[ωB97M-V//PBE0-D3(BJ)] gas-phase reaction PH2(OH) → PH + H2O (remark: not checked against measurements; the products need a change of spin): one-step enthalpy of the transition state relative to the reactants at 298 K = 270.6 kJ mol⁻¹, one-step activation free energy at 298 K and 1 bar = 269 kJ mol⁻¹, one-step activation free energy at 500 K and 1 bar = 268 kJ mol⁻¹, one-step activation free energy at 700 K and 1 bar = 267 kJ mol⁻¹
[ωB97M-V//ωB97X-D3(BJ)] gas-phase oxidative addition Ir(MeCp) + CH3OH → IrH(CH3O)(MeCp) (remark: this method missed its lab check on activation energies; strong spin-orbit coupling is left out): ΔH‡ (298 K, triplet path, vs. separated reactants) = -39.7 kJ mol⁻¹
[ωB97M(2)//PBE0-D3(BJ)] gas-phase reaction GaH2(OtBu) → GaH2(OH) + Me2C=CH2 (remark: not checked against measurements): one-step enthalpy of the transition state relative to the reactants at 298 K = 247.9 kJ mol⁻¹
[r2SCAN-D4//ωB97X-D3(BJ)] gas-phase protolysis Ru(C2H5)Cp(CO)2 + HI → RuCpI(CO)2 + C2H6 (remark: the same calculation in ωB97M-V missed its lab check on activation energies): activation enthalpy ΔH‡ at 298 K for the singlet pathway from isolated reactants = 53.3 kJ mol⁻¹
[ωB97M-V//ωB97X-D3(BJ)] gas-phase addition MoO2(acac)2 + H2 → MoH(O)(acac)2(OH), acac: acetylacetonate (remark: not checked against measurements): activation enthalpy ΔH‡ at 298 K for the singlet pathway from isolated reactants = 214.8 kJ mol⁻¹
[PBE0-D3(BJ)//ωB97X-D3(BJ)] vapor-phase oxidative addition (OA) step Ir(CH₂CHCH₂)(CO)₃ + HCl → IrH(CH₂CHCH₂)Cl(CO)₃ (remark: the same calculation in ωB97M-V missed its lab check on activation energies): activation enthalpy ΔH‡ at 298 K for the singlet pathway from isolated reactants = 95.0 kJ mol⁻¹
[ωB97M(2)//PBE0-D3(BJ)] gas-phase reaction W(NEt2)5 → WH(NEt2)4 + EtN=CHMe (remark: not checked against measurements): one-step enthalpy of the transition state relative to the reactants at 298 K = 154.6 kJ mol⁻¹
[ωB97M-V//ωB97X-D3(BJ)] abstraction reaction IrCl₃ + CH₃ → IrCl₂ + CH₃Cl in the gas phase (remark: this method missed its lab check on activation energies; strong spin-orbit coupling is left out): Δ‡H at 298 K (quartet path, vs. separated reactants) = -2.6 kJ mol⁻¹